Computed values

crystal & symmetry & functional & remark & formation energy referenced to the P-3m1 phases of Ba3CaRu2O9 and Ba3CaFe2O9 [meV per atom] \\
\hline
Ba3CaFeRuO9 & P3m1 & DFT (PBEsol) & doubtful: two programs disagree under PBEsol & -12.20 \\